- CaFeNiSi2 in I-4m2, No. 119: DFT (LDA) (remark: doubtful: the average over energy may be far from the value at the Fermi level itself, and can even change the other way) DOS within ~0.2 eV of E_F 0.521 states/eV per atom
- nickeline (nickel arsenide): DFT-PBEsol mass per unit volume 7.978 g/cm^3, mean nearest-neighbor separation 2.420 Å, a 3.601 Å, lattice parameter c 4.952 Å, average nearest-neighbor distance at the 8-coordinate Ni site 2.434 Å [expt.: density = 7.78 g/cm³ (nickeline, from specific gravity), a = 3.618, c = 5.034 Å (niccolite, 298 K, X-ray diffraction)]